Computed values

When cubic AgAuMg2 (space group Fm-3m, no. 225) is calculated with DFT-LDA, the density of electronic states g(E) within roughly 0.2 eV on either side of the Fermi level is 0.261 states/eV per atom and the average electron speed at the Fermi level is 12.94 10⁵ m/s. We ran r²SCAN on tetragonal Ag2Y3Lu (space group P4/mmm, no. 123) and found that its density of electronic states g(E) within roughly 0.2 eV on either side of the Fermi level is 0.939 states/eV per atom, its direction-averaged ω_p is 3.576 eV, its in-plane Drude plasma frequency is 4.150 eV, its c-axis unscreened plasma energy is 1.979 eV, its (ρλ)_avg over directions is 15.12 10⁻¹⁶ Ω m² and its resistivity–mean free path product in the basal plane is 11.41 10⁻¹⁶ Ω m².